We ran DFT-r2SCAN on a free-standing 0.68 nm thick (112) film of NbAs (I41md) (6 atomic layers, unlike faces with the top one Nb-terminated, with 3.2 N atoms/nm² adsorbed in an ordered layer on the top face, 300 K, current along [1-10]) (remark: not checked against measurements; magnetic here, unlike the bulk, perhaps spuriously; functionals differ widely on its moments; very sensitive to the Fermi level) and found that its ballistic conductance per width G/W at -0.2 eV relative to the Fermi level is 1.61 G₀/nm, its ballistic conductance per width G/W at -0.1 eV relative to the Fermi level is 1.34 G₀/nm, its ballistic conductance per width G/W at +0.1 eV relative to the Fermi level is 1.32 G₀/nm and its ballistic conductance per width G/W at +0.2 eV relative to the Fermi level is 2.01 G₀/nm.
When a freestanding 2.97-nm-thick (110)-oriented thin film of cubic purple plague (Fm3̄m, no. 225) (14-monolayer film, J ∥ [001], 300 K) is calculated with PBEsol + non-self-consistent spin-orbit coupling on rescaled r2SCAN geometries (remark: not checked against measurements), the ballistic conductance per width G/W at -0.2 eV relative to the Fermi level is 20.4 G₀/nm, the ballistic conductance per width G/W at -0.1 eV relative to the Fermi level is 20.0 G₀/nm, the ballistic conductance per width G/W at +0.1 eV relative to the Fermi level is 16.5 G₀/nm and the ballistic conductance per width G/W at +0.2 eV relative to the Fermi level is 17.6 G₀/nm.
We ran DFT-r2SCAN on a freestanding 0.85-nm-thick (112̄0)-oriented thin film of hexagonal Al₃Ir (P6₃/mmc, no. 194) (4-monolayer film, J ∥ [11̄00], 300 K) (remark: not checked against measurements) and found that its ballistic conductance normalised to width is 5.14 G₀/nm, its ballistic conductance per unit cross-sectional area is 0.466 ×10¹⁵ S/m², its ballistic conductance per area normalized to the bulk value is 1.99 and its conductivity relative to bulk at the same constant relaxation time is 1.95.
When a free-standing 0.24 nm thick (110) film of ScAl (Pm-3m) (1 atomic layer, 300 K, current along [001]) is calculated with DFT-r2SCAN (remark: not checked against measurements; the relaxation wasn't fully converged; magnetic here, unlike the bulk, perhaps spuriously), the ballistic conductance per width G/W at -0.2 eV relative to the Fermi level is 4.25 G₀/nm, the ballistic conductance per width G/W at -0.1 eV relative to the Fermi level is 4.23 G₀/nm, the ballistic conductance per width G/W at +0.1 eV relative to the Fermi level is 3.79 G₀/nm and the ballistic conductance per width G/W at +0.2 eV relative to the Fermi level is 3.61 G₀/nm.
We ran DFT-r2SCAN on a free-standing 3.22 nm thick (010) film of ZrSi2 (Cmcm) (21 atomic layers, both faces Si-terminated and cut 2.14 Å above the next Zr layer, 300 K, current along [100]) (remark: not checked against measurements) and found that its ballistic conductance per width G/W at -0.2 eV relative to the Fermi level is 15.2 G₀/nm, its ballistic conductance per width G/W at -0.1 eV relative to the Fermi level is 14.7 G₀/nm, its ballistic conductance per width G/W at +0.1 eV relative to the Fermi level is 15.1 G₀/nm and its ballistic conductance per width G/W at +0.2 eV relative to the Fermi level is 17.3 G₀/nm.
When a freestanding 2.32-nm-thick (0001)-oriented thin film of hexagonal titanium (P6₃/mmc, no. 194) (10-monolayer film, J ∥ [11̄00], 300 K) is calculated with DFT-r2SCAN (remark: not checked against measurements; magnetic here, unlike the bulk, perhaps spuriously; functionals differ widely on its moments), the ballistic conductance normalised to width is 16.9 G₀/nm, the ballistic conductance per unit cross-sectional area is 0.565 ×10¹⁵ S/m², the ballistic conductance per area normalized to the bulk value is 0.951, the conductivity relative to bulk at the same constant relaxation time is 0.846 and the majority-spin fraction of the ballistic conductance is 56 %.
We ran PBEsol + non-self-consistent spin-orbit coupling on rescaled r2SCAN geometries on a free-standing 0.65 nm thick (11-20) film of MoP (P-6m2) (4 atomic layers, with 5.6 Cl atoms/nm² adsorbed in an ordered layer on the top face, 300 K, current along [1-100]) (remark: not checked against measurements; functionals differ widely on its moments; the adsorbed atoms are so close that they probably repel and overlap) and found that its ballistic conductance normalised to width is 3.50 G₀/nm, its ballistic conductance per unit cross-sectional area is 0.422 ×10¹⁵ S/m², its ballistic conductance per area normalized to the bulk value is 0.682, its conductivity relative to bulk at the same constant relaxation time is 0.238 and its fraction of the adsorbate-free film's ballistic conductance along the same lattice direction is 1.11.
We ran DFT-r2SCAN on a freestanding 3.07-nm-thick (111)-oriented thin film of cubic scandium trialuminide (Pm3̄m, no. 221) (13-atomic-layer slab, ordered F adsorption on the top side at a coverage of 3.5 × 10¹⁴ atoms/cm², conduction along [101̄] at 300 K) (remark: not checked against measurements) and found that its ballistic conductance normalised to width is 14.4 G₀/nm, its ballistic conductance per unit cross-sectional area is 0.364 ×10¹⁵ S/m², its ballistic conductance per area normalized to the bulk value is 0.637, its conductivity relative to bulk at the same constant relaxation time is 0.400 and its fraction of the adsorbate-free film's ballistic conductance along the same lattice direction is 0.966.
When a freestanding 0.67-nm-thick (100)-oriented thin film of tetragonal niobium phosphide (I4₁md, no. 109) (4-atomic-layer slab, ordered O adsorption on the top side at a coverage of 2.6 × 10¹⁴ atoms/cm², conduction along [010] at 300 K) is calculated with PBEsol + non-self-consistent spin-orbit coupling on rescaled r2SCAN geometries (remark: not checked against measurements; functionals differ widely on its moments), the ballistic conductance normalised to width is 2.50 G₀/nm, the ballistic conductance per unit cross-sectional area is 0.291 ×10¹⁵ S/m², the ballistic conductance per area normalized to the bulk value is 5.00, the conductivity relative to bulk at the same constant relaxation time is 2.69 and the fraction of the adsorbate-free film's ballistic conductance along the same lattice direction is 0.614.
We ran DFT-r2SCAN on a freestanding 1.74-nm-thick (110)-oriented thin film of cubic tantalum carbide (Fm3̄m, no. 225) (11-monolayer film, J ∥ [001], 300 K) (remark: not checked against measurements) and found that its ballistic conductance per width G/W at -0.2 eV relative to the Fermi level is 17.3 G₀/nm, its ballistic conductance per width G/W at -0.1 eV relative to the Fermi level is 17.8 G₀/nm, its ballistic conductance per width G/W at +0.1 eV relative to the Fermi level is 17.9 G₀/nm and its ballistic conductance per width G/W at +0.2 eV relative to the Fermi level is 19.4 G₀/nm.
We ran RPBE on rescaled r2SCAN geometries on a freestanding 1.22-nm-thick (100)-oriented thin film of cubic PtAl (P2₁3, no. 198) (10 atomic layers, Al/Pt termination on both surfaces, each cut 0.92 Å above the next Al/Pt layer, ordered O adlayer on the top surface at 4.2 atoms/nm², T = 300 K, transport along the lower-conductance in-plane <100> direction) (remark: not checked against measurements) and found that its ballistic conductance per width G/W at -0.2 eV relative to the Fermi level is 4.68 G₀/nm, its ballistic conductance per width G/W at -0.1 eV relative to the Fermi level is 4.38 G₀/nm, its ballistic conductance per width G/W at +0.1 eV relative to the Fermi level is 3.10 G₀/nm and its ballistic conductance per width G/W at +0.2 eV relative to the Fermi level is 3.29 G₀/nm.
We ran DFT-r2SCAN on a freestanding 0.22-nm-thick (0001)-oriented thin film of hexagonal tantalum disilicide (P6₂22, no. 180) (1-atomic-layer slab, [101̄0] transport direction, 300 K) (remark: not checked against measurements; the relaxation wasn't fully converged; magnetic here, unlike the bulk, perhaps spuriously; the density wasn't fully converged) and found that its ballistic conductance normalised to width is 4.29 G₀/nm, its ballistic conductance per unit cross-sectional area is 1.52 ×10¹⁵ S/m², its ballistic conductance per area normalized to the bulk value is 4.28, its conductivity relative to bulk at the same constant relaxation time is 5.92 and its majority-spin fraction of the ballistic conductance is 29 %.
We ran DFT-r2SCAN on a freestanding 2.96-nm-thick (110)-oriented thin film of cubic rhodium (Fm3̄m, no. 225) (22-monolayer film, J ∥ [11̄0], 300 K) (remark: not checked against measurements; magnetic here, unlike the bulk, perhaps spuriously; functionals differ widely on its moments) and found that its ballistic conductance per width G/W at -0.2 eV relative to the Fermi level is 67.1 G₀/nm, its ballistic conductance per width G/W at -0.1 eV relative to the Fermi level is 68.4 G₀/nm, its ballistic conductance per width G/W at +0.1 eV relative to the Fermi level is 68.1 G₀/nm and its ballistic conductance per width G/W at +0.2 eV relative to the Fermi level is 67.9 G₀/nm.
When a freestanding 1.16-nm-thick (100)-oriented thin film of cubic trimolybdenum silicide (Pm3̄n, no. 223) (slab of 9 atomic layers with two Mo/Si-terminated surfaces, conduction at 300 K along the in-plane <100> axis of higher conductivity) is calculated with DFT-r2SCAN (remark: not checked against measurements), the ballistic conductance per width G/W at -0.2 eV relative to the Fermi level is 12.1 G₀/nm, the ballistic conductance per width G/W at -0.1 eV relative to the Fermi level is 11.7 G₀/nm, the ballistic conductance per width G/W at +0.1 eV relative to the Fermi level is 13.0 G₀/nm and the ballistic conductance per width G/W at +0.2 eV relative to the Fermi level is 13.0 G₀/nm.
When a freestanding 0.45-nm-thick (0001)-oriented thin film of hexagonal rhenium (P6₃/mmc, no. 194) (2-monolayer film, J ∥ [112̄0], 300 K) is calculated with RPBE on rescaled r2SCAN geometries (remark: not checked against measurements), the ballistic conductance normalised to width is 8.54 G₀/nm, the ballistic conductance per unit cross-sectional area is 1.47 ×10¹⁵ S/m², the ballistic conductance per area normalized to the bulk value is 1.33 and the conductivity relative to bulk at the same constant relaxation time is 1.23.
We ran PBEsol on rescaled r2SCAN geometries on a free-standing 1.19 nm thick (111) film of Ag (Fm-3m) (5 atomic layers, with 6.9 F atoms/nm² adsorbed in an ordered layer on the top face, 300 K, current along [1-21]) (remark: not checked against measurements) and found that its ballistic conductance normalised to width is 10.4 G₀/nm, its ballistic conductance per unit cross-sectional area is 0.690 ×10¹⁵ S/m², its ballistic conductance per area normalized to the bulk value is 0.779, its conductivity relative to bulk at the same constant relaxation time is 0.585 and its fraction of the adsorbate-free film's ballistic conductance along the same lattice direction is 0.794.
When a freestanding 1.86-nm-thick (110)-oriented thin film of cubic ruthenium monosilicide (Pm3̄m, no. 221) (9-monolayer film, J ∥ [11̄0], 300 K) is calculated with PBEsol on rescaled r2SCAN geometries (remark: not checked against measurements), the ballistic conductance per width G/W at -0.2 eV relative to the Fermi level is 12.3 G₀/nm, the ballistic conductance per width G/W at -0.1 eV relative to the Fermi level is 11.8 G₀/nm, the ballistic conductance per width G/W at +0.1 eV relative to the Fermi level is 10.5 G₀/nm and the ballistic conductance per width G/W at +0.2 eV relative to the Fermi level is 9.31 G₀/nm.
We ran DFT-r2SCAN on a freestanding 0.71-nm-thick (111)-oriented thin film of cubic gold (Fm3̄m, no. 225) (3-atomic-layer slab, ordered F adsorption on the top side at a coverage of 6.8 × 10¹⁴ atoms/cm², conduction along [101̄] at 300 K) (remark: not checked against measurements) and found that its ballistic conductance normalised to width is 5.53 G₀/nm, its ballistic conductance per unit cross-sectional area is 0.600 ×10¹⁵ S/m², its ballistic conductance per area normalized to the bulk value is 0.665, its conductivity relative to bulk at the same constant relaxation time is 0.478 and its fraction of the adsorbate-free film's ballistic conductance along the same lattice direction is 0.620.
We ran DFT-r2SCAN on a freestanding 2.93-nm-thick (100)-oriented thin film of orthorhombic titanium monosilicide (Pnma, no. 62) (36 atomic layers thick, terminated on each side by Ti 0.86 Å above the next Si plane before relaxation, current in the [010] direction at 300 K) (remark: not checked against measurements) and found that its ballistic conductance per width G/W at -0.2 eV relative to the Fermi level is 12.2 G₀/nm, its ballistic conductance per width G/W at -0.1 eV relative to the Fermi level is 9.45 G₀/nm, its ballistic conductance per width G/W at +0.1 eV relative to the Fermi level is 8.25 G₀/nm and its ballistic conductance per width G/W at +0.2 eV relative to the Fermi level is 9.42 G₀/nm.
When a free-standing 0.69 nm thick (100) film of Al2Sc (Fd-3m) (7 atomic layers, both faces Al-terminated, 300 K, current along the less conductive in-plane <110> axis) is calculated with DFT-r2SCAN (remark: not checked against measurements; the relaxation wasn't fully converged; magnetic here, unlike the bulk, perhaps spuriously; functionals differ widely on its moments), the ballistic conductance normalised to width is 3.30 G₀/nm, the ballistic conductance per unit cross-sectional area is 0.369 ×10¹⁵ S/m², the ballistic conductance per area normalized to the bulk value is 0.678, the conductivity relative to bulk at the same constant relaxation time is 0.524 and the majority-spin fraction of the ballistic conductance is 49 %.
When a freestanding 1.16-nm-thick (010)-oriented thin film of orthorhombic Cu₃Al (Pmmn, no. 59) (9-layer slab with symmetric mixed Al/Cu termination, a shorter than b, T = 300 K, transport along [001]) is calculated with RPBE on rescaled r2SCAN geometries (remark: not checked against measurements), the ballistic conductance normalised to width is 12.0 G₀/nm, the ballistic conductance per unit cross-sectional area is 0.785 ×10¹⁵ S/m², the ballistic conductance per area normalized to the bulk value is 0.838 and the conductivity relative to bulk at the same constant relaxation time is 0.814.
When a freestanding 0.46-nm-thick (111)-oriented thin film of cubic molybdenum (Im3̄m, no. 229) (5-monolayer film, J ∥ [101̄], 300 K) is calculated with PBEsol + non-self-consistent spin-orbit coupling on rescaled r2SCAN geometries (remark: not checked against measurements; very sensitive to the Fermi level), the ballistic conductance per width G/W at +0.1 eV relative to the Fermi level is 1.06 G₀/nm.
We ran RPBE on rescaled r2SCAN geometries on a freestanding 1.17-nm-thick (010)-oriented thin film of orthorhombic nickel monosilicide (Pnma, no. 62) (7-atomic-layer slab, ordered Cl adsorption on the top side at a coverage of 3.5 × 10¹⁴ atoms/cm², conduction along [001] at 300 K) (remark: not checked against measurements) and found that its ballistic conductance normalised to width is 6.11 G₀/nm, its ballistic conductance per unit cross-sectional area is 0.399 ×10¹⁵ S/m², its ballistic conductance per area normalized to the bulk value is 0.814, its conductivity relative to bulk at the same constant relaxation time is 0.513 and its fraction of the adsorbate-free film's ballistic conductance along the same lattice direction is 0.897.
When a freestanding 5.06-nm-thick (110)-oriented thin film of cubic nickel monoaluminide (Pm3̄m, no. 221) (25-monolayer film, J ∥ [001], 300 K) is calculated with RPBE on rescaled r2SCAN geometries (remark: not checked against measurements), the ballistic conductance per width G/W at -0.2 eV relative to the Fermi level is 60.9 G₀/nm, the ballistic conductance per width G/W at -0.1 eV relative to the Fermi level is 60.5 G₀/nm, the ballistic conductance per width G/W at +0.1 eV relative to the Fermi level is 57.7 G₀/nm and the ballistic conductance per width G/W at +0.2 eV relative to the Fermi level is 56.0 G₀/nm.
When a freestanding 1.41-nm-thick (112)-oriented thin film of tetragonal Al₃Hf (I4/mmm, no. 139) (TiAl3-type structure, 6 atomic layers, 300 K, conduction along [111̄]) is calculated with PBEsol on rescaled r2SCAN geometries (remark: not checked against measurements), the ballistic conductance per width G/W at -0.2 eV relative to the Fermi level is 6.91 G₀/nm, the ballistic conductance per width G/W at -0.1 eV relative to the Fermi level is 6.60 G₀/nm, the ballistic conductance per width G/W at +0.1 eV relative to the Fermi level is 7.18 G₀/nm and the ballistic conductance per width G/W at +0.2 eV relative to the Fermi level is 6.29 G₀/nm.
When a freestanding 0.19-nm-thick (0001)-oriented thin film of hexagonal palladium silicide (P6̄2m, no. 189) (1-layer slab, Pd/Si termination on both surfaces, cleavage plane 1.75 Å above the next Pd/Si plane, 300 K, transport along [11̄00]) is calculated with PBEsol + non-self-consistent spin-orbit coupling on rescaled r2SCAN geometries (remark: not checked against measurements), the ballistic conductance per width G/W at +0.1 eV relative to the Fermi level is 3.58 G₀/nm.
When a free-standing 1.09 nm thick (110) film of TaN (Fm-3m) (7 atomic layers, 300 K, current along [001]) is calculated with PBEsol on rescaled r2SCAN geometries (remark: not checked against measurements), the ballistic conductance per width G/W at -0.2 eV relative to the Fermi level is 12.1 G₀/nm, the ballistic conductance per width G/W at -0.1 eV relative to the Fermi level is 11.9 G₀/nm, the ballistic conductance per width G/W at +0.1 eV relative to the Fermi level is 9.94 G₀/nm and the ballistic conductance per width G/W at +0.2 eV relative to the Fermi level is 9.37 G₀/nm.
We ran RPBE on rescaled r2SCAN geometries on a free-standing 1.48 nm thick (01-12) film of Pt2Al3 (P-3m1) (21 atomic layers, 300 K, current along [01-1-1]) (remark: not checked against measurements) and found that its ballistic conductance per width G/W at -0.2 eV relative to the Fermi level is 6.20 G₀/nm, its ballistic conductance per width G/W at -0.1 eV relative to the Fermi level is 6.35 G₀/nm, its ballistic conductance per width G/W at +0.1 eV relative to the Fermi level is 5.19 G₀/nm and its ballistic conductance per width G/W at +0.2 eV relative to the Fermi level is 4.26 G₀/nm.
When a free-standing 0.4 nm thick (001) film of Pt2Si (I4/mmm) (3 atomic layers, both faces Si-terminated, 300 K, current along [110]) is calculated with DFT-r2SCAN (remark: not checked against measurements), the ballistic conductance normalised to width is 1.53 G₀/nm, the ballistic conductance per unit cross-sectional area is 0.298 ×10¹⁵ S/m², the ballistic conductance per area normalized to the bulk value is 0.553 and the conductivity relative to bulk at the same constant relaxation time is 0.480.
When a freestanding 1.5-nm-thick (100)-oriented thin film of cubic triniobium aluminide (Pm3̄n, no. 223) (11-layer slab, Al/Nb-terminated on both sides, transport along the lower-conductivity in-plane <100> direction at 300 K) is calculated with DFT-r2SCAN (remark: not checked against measurements; magnetic here, unlike the bulk, perhaps spuriously; functionals differ widely on its moments), the ballistic conductance per width G/W at -0.2 eV relative to the Fermi level is 8.02 G₀/nm, the ballistic conductance per width G/W at -0.1 eV relative to the Fermi level is 7.09 G₀/nm, the ballistic conductance per width G/W at +0.1 eV relative to the Fermi level is 6.53 G₀/nm and the ballistic conductance per width G/W at +0.2 eV relative to the Fermi level is 6.49 G₀/nm.
When a freestanding 1.28-nm-thick (0001)-oriented thin film of hexagonal tungsten carbide (P6̄m2, no. 187) (conduction along [112̄0] at 300 K, ordered array of 6.8 fluorine adatoms per nm² on the upper face of 9 atomic layers ending in tungsten on both sides) is calculated with PBEsol + non-self-consistent spin-orbit coupling on rescaled r2SCAN geometries (remark: not checked against measurements), the ballistic conductance normalised to width is 6.35 G₀/nm, the ballistic conductance per unit cross-sectional area is 0.387 ×10¹⁵ S/m², the ballistic conductance per area normalized to the bulk value is 1.29, the conductivity relative to bulk at the same constant relaxation time is 1.13 and the fraction of the adsorbate-free film's ballistic conductance along the same lattice direction is 0.902.
When a freestanding 0.62-nm-thick (110)-oriented thin film of cubic cobalt monosilicide (P2₁3, no. 198) (12-layer slab, both surfaces Si-terminated, cut 0.58 Å above the underlying Co/Si layer, 3.7 H atoms/nm² ordered on the upper surface only, T = 300 K, transport along [001]) is calculated with PBEsol on rescaled r2SCAN geometries (remark: not checked against measurements; functionals differ widely on its moments), the ballistic conductance per width G/W at -0.2 eV relative to the Fermi level is 2.10 G₀/nm, the ballistic conductance per width G/W at -0.1 eV relative to the Fermi level is 2.76 G₀/nm, the ballistic conductance per width G/W at +0.1 eV relative to the Fermi level is 2.90 G₀/nm and the ballistic conductance per width G/W at +0.2 eV relative to the Fermi level is 2.89 G₀/nm.